CoGeTe<sub>3</sub> [R-3, #148] | r2SCAN+rVV10 | mean electron effective mass 0.43 m_e
Sr<sub>2</sub>Sn(OH)<sub>8</sub> [P2<sub>1</sub>/c, #14] | r2SCAN | mean electron effective mass 0.46 m_e
C36H34N2NiO6 [P-1] | r2SCAN+rVV10 | mean electron effective mass 2.80 m_e
Rb<sub>2</sub>KCaF<sub>5</sub> [P4/mmm, #123] | r2SCAN | mean electron effective mass 0.60 m_e
scandium(III) selenide [P-31c, #163] | r2SCAN | mean electron effective mass 1.20 m_e
Li<sub>3</sub>FeV(PO<sub>4</sub>)<sub>2</sub>F<sub>2</sub> [P-1, #2] | r2SCAN+U | mean electron effective mass 5.90 m_e
CuPuCl<sub>4</sub> [C2/c, #15] | r2SCAN+rVV10 | mean electron effective mass 7.40 m_e
BaCaNiF7 [P21/c] | r2SCAN+U | mean electron effective mass 19.00 m_e
RbBaNbSe<sub>4</sub> [P2<sub>1</sub>/m, #11] | r2SCAN+rVV10 | mean electron effective mass 1.40 m_e
HgCrBr3 [R-3] | r2SCAN+U+rVV10 | mean electron effective mass 4.00 m_e
K<sub>3</sub>Au<sub>3</sub>Bi<sub>2</sub> [R-3m, #166] | r2SCAN+rVV10 | mean electron effective mass 0.19 m_e
In<sub>3</sub>PaBr<sub>7</sub> [Cm, #8] | r2SCAN+rVV10 | mean electron effective mass 23.00 m_e
NaBiMnCl<sub>6</sub> [P-31c, #163] | r2SCAN+U+rVV10 | mean electron effective mass 1.60 m_e
CSO<sub>3</sub>ClF<sub>3</sub> [P2<sub>1</sub>/c, #14] | r2SCAN+rVV10 | mean electron effective mass 2.10 m_e
CaAg<sub>2</sub>TiF<sub>8</sub> [P2/m, #10] | r2SCAN | mean electron effective mass 28.00 m_e
NaCaAlCl<sub>6</sub> [P312, #149] | r2SCAN+rVV10 | mean electron effective mass 0.52 m_e
Magnéli phase V<sub>6</sub>O<sub>11</sub> | r2SCAN+U | mean electron effective mass 5.30 m_e
RbKRuO<sub>4</sub> [P2<sub>1</sub>/m, #11] | r2SCAN | mean electron effective mass 27.00 m_e
TiSeO3F2 [P21/c] | r2SCAN+rVV10 | mean electron effective mass 11.00 m_e
Na3AgHf2Se6 [C2/m] | r2SCAN | mean electron effective mass 0.82 m_e
KBSe4 [C2/c] | r2SCAN+rVV10 | mean electron effective mass 0.68 m_e
C<sub>13</sub>H<sub>8</sub>CuN<sub>7</sub>S [P2<sub>1</sub>/m, #11] | r2SCAN+rVV10 | mean electron effective mass 26.00 m_e
FeSeS [Pmn2<sub>1</sub>, #31] | r2SCAN | mean electron effective mass 1.60 m_e
RbNbS<sub>6</sub> [Cc, #9] | r2SCAN+rVV10 | mean electron effective mass 6.20 m_e